We ran DFT-r2SCAN on a Ga atom (bonded to 5 O; 2.85 Å from the defect) at an O vacancy holding two H (charge +2; as one H on metal and a hydroxyl; the missing O was bonded to 1 In, 1 Ga and 2 Zn; nearest metals Ga at 1.9 Å, Zn at 2.1 Å, Zn at 2.5 Å, In at 2.6 Å and Ga at 3.5 Å) in amorphous InGaZnO4 (cooled at 3 K/ps) (remark: not checked against measurements; a learned potential made the glass; includes a lasting rearrangement of the glass; without the cell's charged background, about 0.2 eV higher per unit of positive charge; with the core hole its sign may differ) and found that its initial-state ΔBE(Ga 1s) vs. the Ga mean in the defect-free film is -0.16 eV and its Ga 1s binding energy shift in the initial-state approximation, relative to the same atom without the defect is 0.45 eV.